Calculated properties

loss of one H atom from adsorbed Rh(CH₂CHCH₂)₃ to the Rh(100) surface, leaving Rh(CH₂CHCH₂)₂(CH₂CHCH)* and H* | harmonic transition-state theory on RPBE//rev-vdW-DF2 (remark: a bond is so stretched that an adsorbate may be little more than its pieces; it probably has a faster way to split) | base-10 logarithm of the forward reaction rate constant in s⁻¹ at 200 °C 11.2 | base-10 logarithm of the forward reaction rate constant in s⁻¹ at 300 °C 11.6 | base-10 logarithm of the forward reaction rate constant in s⁻¹ at 400 °C 11.8 | log10 of the reverse rate coefficient in s⁻¹ per surface site at 300 °C, for unit coverages of the reacting species 7.5
the reaction H2O* → OH* + H* on Ru(0001) precovered with 0.6 cymene per nm², 1.59 nm² cell, cymene: p-cymene | harmonic transition-state theory on r²SCAN+rVV10//rev-vdW-DF2 (remark: the same calculation in rev-vdW-DF2 missed its lab check on clean surfaces' barriers) | base-10 logarithm of the forward reaction rate constant in s⁻¹ at 200 °C 7.1 | base-10 logarithm of the forward reaction rate constant in s⁻¹ at 300 °C 8.0 | base-10 logarithm of the forward reaction rate constant in s⁻¹ at 400 °C 8.7 | log10 of the reverse rate coefficient in s⁻¹ per surface site at 300 °C, for unit coverages of the reacting species 3.3
the reaction Hf(CH3O)(MeCp)2(CH3)* → Hf(CH3O)(MeCp)2* + CH3* on Hf/N-terminated HfN(100) | harmonic transition-state theory on RPBE//rev-vdW-DF2 (remark: DFT didn't follow the whole path; the reactant is unbound in this method, so this means little) | base-10 logarithm of the forward reaction rate constant in s⁻¹ at 200 °C 1.6 | base-10 logarithm of the forward reaction rate constant in s⁻¹ at 300 °C 3.4 | base-10 logarithm of the forward reaction rate constant in s⁻¹ at 400 °C 4.7
the reaction NiCl2* → NiCl* + Cl* on Si-terminated NiSi2(111) precovered with 15.6 Si per nm², 1.15 nm² cell | harmonic transition-state theory on r²SCAN+rVV10//rev-vdW-DF2 (remark: the same calculation in rev-vdW-DF2 missed its lab check on clean surfaces' barriers; an adsorbed state may be short-lived; it may split as it lands) | base-10 logarithm of the forward reaction rate constant in s⁻¹ at 200 °C 11.9 | base-10 logarithm of the forward reaction rate constant in s⁻¹ at 300 °C 12.0 | base-10 logarithm of the forward reaction rate constant in s⁻¹ at 400 °C 12.1
SiF₃CH₃* → CH₃* + SiF₃* on Si-terminated Mo₅Si₃(110) | harmonic transition-state theory on optB88-vdW//rev-vdW-DF2 (remark: the same calculation in rev-vdW-DF2 missed its lab check on barriers) | base-10 logarithm of the forward reaction rate constant in s⁻¹ at 200 °C -8.8 | base-10 logarithm of the forward reaction rate constant in s⁻¹ at 300 °C -5.4 | base-10 logarithm of the forward reaction rate constant in s⁻¹ at 400 °C -2.9 | log10 of the reverse rate coefficient in s⁻¹ per surface site at 300 °C, for unit coverages of the reacting species -7.0 | log10 γ at 300 °C, γ = reaction probability per gas-surface collision -17.6
*HCHO → *HCO + *H on Mo(110) predosed with bromine to 6.2 atoms nm⁻², cell cross-section 1.12 nm^2 | harmonic transition-state theory on rev-vdW-DF2 (remark: this method missed its lab check on clean surfaces' barriers) | base-10 logarithm of the forward reaction rate constant in s⁻¹ at 200 °C 10.7 | base-10 logarithm of the forward reaction rate constant in s⁻¹ at 300 °C 11.1 | base-10 logarithm of the forward reaction rate constant in s⁻¹ at 400 °C 11.4 | log10 of the reverse rate coefficient in s⁻¹ per surface site at 300 °C, for unit coverages of the reacting species 4.2
reaction Ir(acac)(CO)2* + O* → Ir(CO)2* + CH3C(O)2CHC(CH3)O* on Ir(111) precovered with 5.0 O per nm², 1.61 nm² cell, acac: acetylacetonate | harmonic transition-state theory on RPBE//rev-vdW-DF2 (remark: the barrier may be too high, as the path starts above the reactants' lowest state; only an estimate, as no saddle converged; may be too fast, as any rise to the separated fragments isn't counted) | log10 k_fwd (s⁻¹ per site, unit coverages) at 200 °C -8.8 | log10 k_fwd (s⁻¹ per site, unit coverages) at 300 °C -4.9 | log10 k_fwd (s⁻¹ per site, unit coverages) at 400 °C -2.1
Co(CO)₃(NO)* → Co(CO)₂(NO)* + CO* step on a mixed Co/Si-terminated CoSi(100) slab carrying 6.8 co-adsorbed Cl per nm², cell cross-section 1.17 nm^2 | harmonic transition-state theory on RPBE//rev-vdW-DF2 (remark: the surface itself rearranges; a bond is so stretched that an adsorbate may be little more than its pieces; the layer rearranges into a higher form than its reference, and a lower one may exist; may be too fast, as any rise to the separated fragments isn't counted; the reactant is unbound in this method, so this means little) | base-10 logarithm of the forward reaction rate constant in s⁻¹ at 200 °C 3.4 | base-10 logarithm of the forward reaction rate constant in s⁻¹ at 300 °C 5.3 | base-10 logarithm of the forward reaction rate constant in s⁻¹ at 400 °C 6.7